- KCuZnTe2 in I-4m2: r2SCAN+rVV10 net spin moment 0.0 Bohr magnetons per atom
- CoPdP in No. 129: r²SCAN net spin moment 0.0 Bohr magnetons per atom